| Crystal | Symmetry | System | Theory | Remark | Result | experiment |
|---|---|---|---|---|---|---|
| Cu4ZnS5 | P3m1 | - | DFT-r2SCAN | - | least plasma energy over polarisations 1.10 eV; ratio of the second-greatest to the greatest of the three principal plasma energies 1; share of sunlight that a flat surface absorbs 61 %; transmittance of daylight through a film 200 nm thick 7 %; plasmonic quality −ε1/ε2 at 555 nm 0.00; reflectance at 555 nm 17 % | - |
| Be2PdS3 | P-4m2 | - | DFT-HSE06 | - | net moment 0.00 μB/atom | - |
| Sc4Tc2AlSi | P4/mmm | - | DFT-r2SCAN | - | bulk modulus 122 GPa | - |
| Bi2O2(SO4) | C2/c | (10-1) surface | DFT-r2SCAN | - | surface energy 0.43 J/m2 | - |
| Ta3Fe3O | Fd-3m | - | DFT-r2SCAN | - | net moment 1.02 μB/atom | - |
| Ti2O3 | Fddd | - | r2SCAN+U | - | net moment 0.00 μB/atom | - |
| Nb3V5O20 | P4 | - | DFT-r2SCAN | without LO-TO splitting | top optical phonon 1031 cm-1 | - |
| AlTe | R3m | - | r2SCAN+rVV10 | - | energy of formation -0.44 eV/atom | - |
| AlSiAsO5 | C2/c | - | DFT-r2SCAN | - | density 3.44 g/cm³; energy above competing phases 27 meV/atom; cohesive energy 5.71 eV/atom | - |
| TlCd4O4 (231) | I4/m | - | DFT-PBEsol | - | work function 3.60 eV | - |
| chalcopyrite BeSnAs2 | - | temperature: 300 | DFT-r2SCAN | - | lattice thermal conductivity in its best direction at 300 K by the Boltzmann equation in r2SCAN 26.68 W/(m K); mean lattice thermal conductivity with one isotope of each element at 300 K by the Boltzmann equation in r2SCAN 27.61 W/(m K); share of the heat-carrying phonons' scattering that is by four-phonon collisions at 300 K by the Boltzmann equation in r2SCAN 7.5 %; free path beyond which half of the heat is carried at 300 K by the Boltzmann equation in r2SCAN 236.6 nm; lattice thermal conductivity along a at 300 K by the Boltzmann equation in r2SCAN 26.68 W/(m K); lattice thermal conductivity along b at 300 K by the Boltzmann equation in r2SCAN 26.68 W/(m K) | - |
| ordered Sb2Te0.5Se2.5 | P21 | - | r2SCAN+rVV10 | - | shear modulus 13 GPa; Young's modulus 33 GPa | - |
| Ga8Sn2O15 (201) | C2/c | - | DFT-r2SCAN | - | work function 4.78 eV | - |
| ReTeSe | F-43m | - | DFT-r2SCAN | - | energy of formation -0.31 eV/atom | - |
| SiO2 | I-42d | - | DFT-r2SCAN | - | density 2.37 g/cm³; energy above competing phases 26 meV/atom | SiO2 (amorphous, fused quartz glass): density = 2.2 g/cm³ (293 K) |
| V3BeN | Cmcm | spin-orbit: if heavy | anisotropic Eliashberg theory in r2SCAN | - | superconducting temperature by anisotropic Eliashberg theory in r2SCAN, with any correction for spin-orbit coupling 0.7 K | - |
| Tl2SiO3 | Cmc21 | - | DFT-r2SCAN | - | electronic permittivity by r2SCAN 4.55 | - |
| CdP2 | Pna21 | carriers: holes, per-atom: 0.1 | DFT-r2SCAN | - | logarithmic mean energy of the phonons that couple with 0.1 holes per atom in r2SCAN 14.5 meV | - |
| Mg4RhCu | P6222 | - | revTPSS | - | density 4.07 g/cm³; states at Fermi level 0.43 per eV per atom | - |
| Ba3C | P63/mcm | (11-20) surface | r2SCAN+D3 | - | work function 2.36 eV | - |
| Sc2C | R-3m | - | DFT-r2SCAN | - | shear modulus 50 GPa; Young's modulus 126 GPa | - |
| PbRh2O4 | P21/m | temperature: 300, mass of: Pb, mass: 40.0 | Boltzmann equation in r2SCAN, with Pb's mass set to 40 | - | share of the lattice thermal conductivity that is tunnelling between modes at 300 K by the Boltzmann equation in r2SCAN, with one element's mass changed 3.08 %; share of the heat-carrying phonons' scattering that is by four-phonon collisions at 300 K by the Boltzmann equation in r2SCAN, with one element's mass changed 10.9 %; free path beyond which half of the heat is carried at 300 K by the Boltzmann equation in r2SCAN, with one element's mass changed 26.2 nm; lattice thermal conductivity along a at 300 K by the Boltzmann equation in r2SCAN, with one element's mass changed 18.83 W/(m K); lattice thermal conductivity along b at 300 K by the Boltzmann equation in r2SCAN, with one element's mass changed 20.03 W/(m K); lattice thermal conductivity along c at 300 K by the Boltzmann equation in r2SCAN, with one element's mass changed 5.06 W/(m K) | - |
| MnSiP5 | P1 | - | DFT-PBEsol | - | bulk modulus 141 GPa | - |
| RbMnZrF7 | C2/m | - | r2SCAN+U+rVV10 | the magnetic order is undecided | net moment 0.00 μB/atom | - |